First-principles data

Compound & Symmetry & Functional & Mean Rb Bader volume [Å^3] & Mean Na Bader volume [Å^3] & Mean Cd Bader volume [Å^3] & Mean P Bader volume [Å^3] \\
\hline
Rb2Na2CdP2 & R-3m & r2SCAN+rVV10 & 30.8 & 12.8 & 42.6 & 48.7 \\